Simulation summary

With rev-vdW-DF2//r2SCAN+rVV10, we obtain for dicobalt hexacarbonyl tert-butylacetylene adsorbed on fluorinated α-Al2O3(0001), with 15.3 bridging F per nm² (coverage 0.73 per nm², intact) (remark: not checked against measurements) an adsorption energy E_ads (negative = exothermic) of -0.59 eV.

With rev-vdW-DF2//r2SCAN+rVV10, we obtain for AlCl3 adsorbed on hydroxylated monoclinic ZrO2(-111), with 4.5 bridging OH per nm² (coverage 0.75 per nm², intact) (remark: not checked against measurements; counts from the monomer, though the vapour can be largely dimers; a bond of the surface opens) an adsorption energy E_ads (negative = exothermic) of -3.27 eV.

With r2SCAN+rVV10, we obtain for one HCl molecule in low-density amorphous SiO2 (at one cell's lowest site, centred 3.28 Å from the nearest atom of the undisturbed glass, closest contact H to O 2.03 Å, at rest) (remark: the glass is a bond-switching model) a guest harm. vib. freq. (highest, glass fixed) of 2790 1/cm, a 2nd highest harmonic frequency from the guest-only partial Hessian of 390 1/cm, an ω_harm of the guest (3rd highest mode, fixed host) of 320 1/cm, a rigid-host harmonic frequency ω of guest mode 4 (in descending order of frequency) of 90 1/cm, a rigid-host harmonic frequency ω of guest mode 5 (in descending order of frequency) of 70 1/cm and a rigid-host harmonic frequency ω of guest mode 6 (in descending order of frequency) of 50 1/cm.

Calculations on the elementary step MoO2Cl2* + Al* → MoO2Cl* + AlCl* on Mo(321) with harmonic transition-state theory on RPBE//rev-vdW-DF2 (remark: the barrier may be too low, as DFT didn't follow the whole path) yield a log₁₀(k1/s⁻¹), forward step, per site with θ = 1 for each adsorbed reactant, T = 200 °C of 8.9, a log₁₀(k1/s⁻¹), forward step, per site with θ = 1 for each adsorbed reactant, T = 300 °C of 9.7, a log₁₀(k1/s⁻¹), forward step, per site with θ = 1 for each adsorbed reactant, T = 400 °C of 10.3 and a base-10 logarithm of the per-site reverse rate constant in s⁻¹ at 300 °C and unit coverages of 7.3.

Calculations on the reaction CH3N(C)CH3* → N(CH3)2* + C* on Al/Rh-terminated RhAl(110) with optB88-vdW//rev-vdW-DF2 (remark: the same calculation in rev-vdW-DF2 missed its lab check) yield a forward barrier Ea,fwd, referenced to the adsorbed reactant of 1.74 eV.

With DD-PBE0 on HSE06 geometries, we obtain for Ru_i in Si (charge +1, spin 1/2, about D2d symmetry, nucleus: Si with 4 Si at 2.35 to 2.38 Å and 1 Ru at 2.77 Å, 2.77 Å from the atom with the most spin, mean of 2 alike) a ∫(ρ↑ − ρ↓) dV over the atom's Voronoi cell of 0.023 electrons.

With LAK on r2SCAN geometries, we obtain for an O atom (bonded to 3 Ga; 2.60 Å from the defect) at an O vacancy holding two H (charge +2; as one H on metal and a hydroxyl; the missing O was bonded to 3 Ga; nearest metals Ga at 2.0 Å, Ga at 2.2 Å, Ga at 2.6 Å, Ga at 3.2 Å and Ga at 3.4 Å) in amorphous oxide of In and Ga in the atomic ratio 1:5 (remark: such values missed their lab check; a learned potential made the glass) a ¹⁷O quadrupole coupling constant (C_Q) of 5.24 MHz.

With DLPNO-CCSD(T)/CBS//B3LYP-D4 plus ωB97M-V/SMD solvation with no outer waters, we obtain for the cathodic reaction of [Au(OH)4]⁻ with 2 H⁺ and 2 e⁻ to give [Au(OH)2]⁻ and 2 H2O in aqueous media (remark: the same calculation in ωB97M-V/SMD missed its lab check; the method's mean absolute error on like measurements is 0.29 V) a standard electrode potential vs SHE of 1.22 V.

With r2SCAN, we obtain for an In atom (bonded to 6 O; 3.92 Å from the defect) at interstitial H (charge -1; as H on metal; nearest metals In at 1.9 Å, In at 2.3 Å, Zn at 2.6 Å, Zn at 2.9 Å and In at 3.2 Å) in amorphous oxide of In and Zn in the atomic ratio 5:1 (remark: such values missed their lab check, which had only other elements; a learned potential made the glass; usually not the lowest form at this charge) a ¹¹⁵In nuclear quadrupole coupling constant (C_Q) of -270 MHz and a quadrupolar asymmetry parameter ηQ of 0.77.

Calculations on S_O in monoclinic HfO2 (space group P2_1/c, no. 14) (threefold O site, neutral, S relaxed off the site, averaged over directions) with HSE06 (partly with r2SCAN force constants) + T-matrix and Boltzmann transport (remark: the same calculation in r2SCAN missed its lab check; the host's anharmonic force constants fit less well than usual) yield a defect concentration for a 10% reduction in lattice thermal conductivity at 300 K of 5.6e+19 cm⁻³ and a defect concentration for a 50% reduction in lattice thermal conductivity at 300 K of 9.2e+20 cm⁻³.

With RPBE//r2SCAN+rVV10, we obtain for the Ni(100) surface carrying 25.0 adsorbed hydrogen atoms per nm², with no termination before adsorption (0.96 nm² cell) (remark: a rebuilt layer, which a real surface needn't reach; its electronic state is in doubt; r2SCAN+rVV10 missed its lab check on level shifts) a work function (WF) of 4.93 eV and a ΔWF vs. unmodified surface of 0.15 eV.

With B3LYP-D4/C-PCM, we obtain for the third transition state in the aqueous cleavage of the Si-Ge bond of Si(GeH3)F2-GeH3 (a cluster model of SiGe) by water (3 further explicit waters, in pure water, associative path; at this point: 2 H transfers) a Si–Ge distance to the leaving group of 4.298 angstrom and an imaginary frequency (absolute value) of 720 1/cm.